DFT results

Calculations on TiN on nitride planes Al·Al·Al·Al·Al·Al·Al·Al·Al on GaN at +0% strain, In in channel plane 4 with LDA (remark: planes in order from the GaN) yield a sheet carrier density n_s of 19.3 10¹²/cm², a mean barrier height ⟨Φ_B⟩ of 2.00 eV, a buckling of the flattest nitride plane of 0.55 Å, a 2DEG depth of 7.50 Å and a subband splitting ΔE of 1.01 eV.